DFT results

1. InGaZnO<sub>4</sub> with an amorphous structure, Zn atom (bonded to 4 O; to 5 O without the defect; 2.10 Å from the defect) at an O vacancy (charge 0; the missing O was bonded to 1 In and 3 Zn; nearest metals In at 1.5 Å, Zn at 2.0 Å, Zn at 2.1 Å, Zn at 2.2 Å and Ga at 3.9 Å): r2SCAN meta-GGA (remark: not checked against measurements; a learned potential made the glass; with the core hole its sign may differ) initial-state Zn 1s core-level shift (CLS) from the mean Zn binding energy in the defect-free film 0.69 eV, Zn 1s binding energy shift without final-state effects, relative to the same atom in the absence of the defect 0.72 eV